crystal; symmetry; system; functional; remark; result
Zn3CdHg4Te8; Cm; -; DFT (PBEsol); -; energy of mixing ΔE_mix (reference states: CdHgTe2 and ZnHgTe2, both in space group P3m1) 1.388 meV atom⁻¹
L12 Cu3Au; -; point defect Rh_Cu, dopant: Rh, 8.33%; DFT (PBEsol); -; electronic DOS in a window of about ±0.4 eV centered on the Fermi energy 0.352 states/eV per atom
SrZnBiF; P4/nmm; Si substituting for Bi, 1 in 8; DFT (PBEsol); -; ΔE_sub 0.2 eV
AgH3NBr; P21/m; -; DD-PBE0; -; "calculated width of the largest electronic gap close to EF 4.642 eV; calculated highest occupied to lowest unoccupied eigenvalue gap 4.642 eV"
(100)-oriented AlAg2 surface; C2/m; 14.8 Å thick film; DFT (PBEsol); -; electron work function 4.3 eV
TaNbWVS8; Pmm2; -; r2SCAN+D3(BJ)-ATM; doubtful: it includes the strain energy of another functional's geometry; ΔEf -1.2 eV per atom
ZnAg2AsS4; I-4; point defect V_Ag^0 (site 1 of 2), 32-atom supercell; r2SCAN meta-GGA; -; "average outward relaxation of the first-neighbor shell around the defect -0.108 Å; greatest distance moved by any host atom 0.186 Å"
(10-10)-oriented TiTl2LiCl6 surface; P-3m1; 11.9 Å thick film; PBEsol+DMFT; -; "largest lasting magnetic moment of any d shell in the paramagnetic regime 0.996 μ_B; largest unscreened (instantaneous) d-shell local moment 1.396 μ_B"
(001)-oriented MoTaB surface; Cmcm; 4.7 Å thick film; r2SCAN meta-GGA; -; electronic DOS in a window of about ±0.2 eV centered on the Fermi energy 0.447 states/eV per atom
CsI2Br; Pnma; neutral Br interstitial, 32-atom cell, from the pure elements; r2SCAN meta-GGA; doubtful: the cell, or its vacuum, may be too small for this result; E_f 0.3 eV
Hf2Zr5TaON7; P1; far pair; r2SCAN meta-GGA; doubtful: the reference from which the result counts may be unsound; E_int of the pair (< 0 for attraction) 0.278 eV
(110)-oriented MoV3 surface; Cmcm; 14.6 Å thick film; r2SCAN meta-GGA; -; electron work function 4.0 eV
Ga2ScY2; P4/mbm; point defect In_Ga, site fraction 1/12; r2SCAN meta-GGA; -; "a-axis length 7.531 Å; unit cell dimension c 4.254 Å; average distance from the dopant site to its nearest neighbor 2.692 Å; change in cell volume per atom 1.237 %"
ZnCd2Te3; Cc; point defect Ag_Cd (site 1 of 2), site fraction 1/12; HSE06 hybrid DFT; -; "calculated width of the largest electronic gap close to EF 1.578 eV; calculated highest occupied to lowest unoccupied eigenvalue gap 0.000 eV"
AgTbTe2; P-421m; -; PET-OMat-S (machine-learned potential); not the ground state; cell volume per atom 30 Å3/atom
AlScMg3SiO8; Cm; -; TPSS; doubtful: it includes the strain energy of another functional's geometry; energy of mixing ΔE_mix (reference states: Mg3Sc2SiO8 and Mg3Al2SiO8, both in space group Cm) 25.02 meV atom⁻¹
Cu3Sc3SiGe2; P31m; point defect Zn_Cu, site fraction 1/9; r2SCAN+SOC; -; electronic DOS in a window of about ±0.4 eV centered on the Fermi energy 0.242 states/eV per atom
Ti2MgC; P63/mmc; -; r2SCAN meta-GGA; -; electronic DOS in a window of about ±0.4 eV centered on the Fermi energy 0.697 states/eV per atom
In2Al3P5; R3m; (11-20) surface, 4.0 Å film; revTPSS; doubtful: it includes the strain energy of another functional's geometry; surface energy 0.6 J m-2
Al2Ga3InN6; Pmm2; point defect O_N (site 2 of 4), site fraction 1/12; DFT-LDA; -; "calculated width of the largest electronic gap close to EF 1.008 eV; calculated highest occupied to lowest unoccupied eigenvalue gap 0.000 eV"
Y3PSe2; P-3m1; (11-20) surface, 8.0 Å film; HSE06 hybrid DFT; -; electron work function 2.9 eV
Cu2LaMgSi2; C2/m; point defect V_La^0, pure-element reservoirs, 24-atom supercell; r2SCAN meta-GGA; -; E_f 4.7 eV
(10-10)-oriented RhLiSe2 surface; P-3m1; 9.8 Å thick film; r2SCAN meta-GGA; -; calculated bandgap 0.0 eV
(110)-oriented Pd4Pt5Ru surface; P4/mmm; 3.9 Å thick film; r2SCAN meta-GGA; -; calculated bandgap 0.0 eV
ZnCd4S4Te; Imm2; -; Stillinger-Weber (force field); -; B0 63 GPa
ZrS3; P21/m; Ge substituting for S (site 2 of 3), 1 in 24; HSE06+D3(BJ); -; calculated highest occupied to lowest unoccupied eigenvalue gap 0.000 eV
(001)-oriented Sn2InAu8 surface; C2/m; 12.9 Å thick film; vdW-DF; doubtful: it includes the strain energy of another functional's geometry; surface energy 0.5 J m-2
MnY2S4; Cmc21; -; HISS; not the ground state; "calculated width of the largest electronic gap close to EF 2.055 eV; calculated highest occupied to lowest unoccupied eigenvalue gap 2.055 eV; highest spin moment of any atom 4.591 μ_B"
TaNbW6; Cmmm; neutral W-on-Ta antisite, 32-atom cell, from the pure elements; PET-OMat-S (machine-learned potential); -; E_f 0.2 eV
CdZnBa2O2S2; Cm; -; DFT (PBEsol); -; "volumetric mass density 5.147 g/cm³; mean NN distance 2.237 Å; a-axis length 25.17 Å; b-axis length 4.113 Å; unit cell dimension c 7.127 Å; ∠(a, c) of the conventional cell 106.4 degrees"
Cu2RbI3; Pnma; point defect Cs_Rb, site fraction 1/8; PET-MAD-S 1.6+D3(BJ) (machine-learned potential); -; ΔE_sub -0.1 eV
CdMgRb2F6; Fm-3m; point defect Cu_Cd, site fraction 1/4; DFT (PBEsol); -; "total magnetization of the cell 1 μ_B; highest spin moment of any atom 0.737 μ_B"